Calculated properties

MgCu2GeTe4 (space group #121), at 4 GPa by MS2 -> mean atomic volume 26 Å^3/atom